crystal	space group	case	method	remark	result	expt.
PbSrZrSnO6	F-43m	-	DFT-PBEsol	-	atomic volume 13.8 Å3/atom	-
Ba3NiO9V2	P6_3/mmc	-	PBE+U	-	net magnetization 0.13 μ_B/atom	-
HgSe2Zn	P3m1	uniaxial [0001] strain of +1%	DFT-PBE	-	atomic volume 27.6 Å3/atom	-
hcp Cu	-	+2.4% (11-20) biaxial strain, out-of-plane dimension fixed	DFT-PBE	doubtful	strain-induced change in total energy 12.26 meV/atom	-
Al3As5Ga2	I-4m2	ε_biax = +0.8% in the (001) plane	DFT-PBE	doubtful	mean electronic dielectric constant ε∞ 11.63; direction-averaged n(0) 3.410	-
Mn2GeB	Pmn21	-	DFT-r2SCAN	-	density of states N(E) averaged over approximately EF ± 0.2 eV 0.512 states/eV per atom; near-EF spin polarization -19.88 %; maximum site-projected spin moment 2.557 μ_B	-
Mo5N8Nb3	Cm	uniaxial [100] strain of -0.8%	DFT-PBE	doubtful: the differences between the cells may be largely numerical noise or rounding	density of states N(E) averaged over approximately EF ± 0.4 eV 0.451 states/eV per atom	-
YScTa2O8	I-4	-	DFT-PBE	-	reciprocal of the direction-averaged inverse hole effective mass 1.964 m0	-
Mo4TaTiW2	R-3m	-	PBE+SOC	-	density of states N(E) averaged over approximately EF ± 0.2 eV 0.594 states/eV per atom	-
ClOTi	-	2D form, under an in-plane biaxial strain of -2.4%	DFT-PBEsol	-	mean distance to the closest neighbouring atom 2.093 Å; thickness between the outermost atoms 5.064 Å; smallest first-neighbour distance of chlorine 2.380 Å; longest Cl–X distance (X = first-shell neighbor) 2.380 Å	-
AlAs2Sc	P3m1	at the lattice parameters of GaAlAs2	LDA (VWN)	-	calculated band gap 1.38 eV	-
CSZn3	R32	-	rev-vdW-DF2	-	calculated band gap 1.42 eV	-
Mg2ZrO4	Fd-3m	-	DFT-PBE	-	bulk modulus B0 142 GPa	-
CoMo2NiSi2	R-3m	ε_biax = +1% in the (0001) plane	MACE-MPA-0 (machine-learned potential)	doubtful: it relaxed to a cell whose proportions differ from the given one's by over 8%	strain-induced change in total energy 1.004 meV/atom; average of the two in-plane principal stresses (tension taken as positive) 1.140 GPa	-
Hf2VN3	P-3m1	+2.4% biaxial strain in the (11-20) plane, other dimensions held	MACE-MPA-0 (machine-learned potential)	-	strain-induced change in total energy 21.27 meV/atom; average of the two in-plane principal stresses (tension taken as positive) 12.34 GPa	-
IrO8RuTa2	Cmmm	-	SevenNet-0 (machine-learned potential)	-	bulk modulus B0 226 GPa	-
OS2Sb2	-	2D form	PBEsol+D3	-	ionisation energy 5.26 eV	-
NbWAl6	P4/mmm	at 4 GPa	rev-vdW-DF2	-	atomic volume 15.1 Å3/atom	-
MoSeTe	-	sheet	DFT-PBEsol	-	mean in-plane stiffness (2D Young's modulus) 99.99 N/m	-
Hf2CN	P4/mmm	-0.8% biaxial strain in the (001) plane	PET-MAD-S 1.6 (machine-learned potential)	without LO-TO splitting	highest phonon wavenumber at q = 0 (without LO–TO splitting) 530 cm-1	-
BaO6SrTi2	P4/mmm	uniaxial [110] strain of -1.6%	rigid-ion Morse (force field)	-	strain-induced change in total energy 2.505 meV/atom; σ (uniaxial, tension positive) -4.090 GPa	-
MnO4W	Cmmm	-	LAK	-	density of states N(E) averaged over approximately EF ± 0.2 eV 0.233 states/eV per atom; near-EF spin polarization 55.72 %; maximum site-projected spin moment 4.119 μ_B	MnO4W (P2/c): ordered moment 4.42 μB (for Mn)
N2SiZn	R3m	-	DFT-PBEsol	-	cell length a 3.061 Å; c-axis length 15.47 Å; mass density 4.818 g/cm³; mean distance to the closest neighbouring atom 1.781 Å; smallest first-neighbour distance of nitrogen 1.658 Å; longest N–X distance (X = first-shell neighbor) 2.087 Å	-
GeSn3V4	Cm	-	WC	doubtful: it includes the strain energy of another functional's geometry	formation energy from the elements 0.26 eV atom⁻¹	-
Al3InO6	Cm	-	DFT-PBE	-	atomic volume 10.9 Å3/atom	-
Al3CoNi	R3m	ε_biax = -2% in the (0001) plane	DFT-PBEsol	-	atomic volume 13.0 Å3/atom	-
Al2Ga	I4/mmm	-	DFT-PBEsol	-	density of states N(E) averaged over approximately EF ± 0.2 eV 0.403 states/eV per atom	-
MoN3W2	Imm2	ε_biax = +2.4% in the (001) plane	DFT-PBEsol	-	calculated band gap 0.00 eV	-
CdTe5Zn4	R3m	-	DFT-PBEsol	-	reciprocal of the direction-averaged inverse hole effective mass 0.222 m0	-
Ge2N2O	Cmc2_1	uniaxial [001] strain of -1.2%	DFT-PBE	-	longest Ge–X distance (X = first-shell neighbor) 1.849 Å; average transverse strain 0.137 %	-
Cu6ZnGe	P-6m2	+1.6% biaxial strain in the (0001) plane	DFT-PBEsol	-	cell length a 5.240 Å; c-axis length 4.144 Å; mass density 8.751 g/cm³; mean distance to the closest neighbouring atom 2.562 Å; smallest first-neighbour distance of germanium 2.576 Å; longest Ge–X distance (X = first-shell neighbor) 2.620 Å	-
ReRu	R-3m	-	RPBE	doubtful: it includes the strain energy of another functional's geometry	formation energy from the elements 0.08 eV atom⁻¹	-